Q: What does r²SCAN give for tetragonal SrLa2Au3 in P4/mmm, no. 123?
A: The theoretical bandgap energy is 0.00 eV.

Q: What does HSE give for Tl3CePu2Te6 in C2/m?
A: The theoretical bandgap energy is 1.44 eV.

Q: What does HSE give for rhombohedral CmTlPo2 in R-3m, no. 166?
A: The theoretical bandgap energy is 0.91 eV.

Q: What does HSE give for tetragonal Ni2VSe4 in P-42m, no. 111?
A: The theoretical bandgap energy is 0.00 eV.